According to r2SCAN-D4//ωB97X-D3(BJ), the gas-phase protolysis WCl6 + CH3SH → W(CH3S)Cl5 + HCl (remark: the same calculation in ωB97M-V missed its lab check on transition metals' reaction enthalpies) has a ΔH$_{rxn}$ at 298 K of 5.8 kJ/mol.
At the ωB97M-V//ωB97X-D3(BJ) level, the gas-phase ligand-exchange reaction SiHCl$_{3}$ + Ga(CH$_{3}$)$_{3}$ → SiHCl$_{2}$CH$_{3}$ + Ga(CH$_{3}$)$_{2}$Cl (remark: not checked against measurements) shows a ΔH$_{rxn}$ at 298 K of -71.1 kJ/mol, a ΔG of reaction at 100 °C and 1 bar of -74.6 kJ/mol, a ΔG of reaction at 200 °C and 1 bar of -75.8 kJ/mol, a ΔG of reaction at 300 °C and 1 bar of -77.1 kJ/mol and a ΔG of reaction at 400 °C and 1 bar of -78.4 kJ/mol.
At the PBE0-D3(BJ)//ωB97X-D3(BJ) level, the abstraction reaction Si(CH$_{3}$)$_{4}$ + O → Si(CH$_{2}$)(CH$_{3}$)$_{3}$ + OH in the gas phase shows a ΔH$_{rxn}$ at 298 K of -11.1 kJ/mol.
According to PBE0-D3(BJ)//ωB97X-D3(BJ), the reaction SiF(CH$_{3}$)$_{2}$(N(CH$_{3}$)$_{2}$)(g) + HF(g) → SiF$_{2}$(CH$_{3}$)(N(CH$_{3}$)$_{2}$)(g) + CH$_{4}$(g) has a ΔH$_{rxn}$ at 298 K of -148.9 kJ/mol.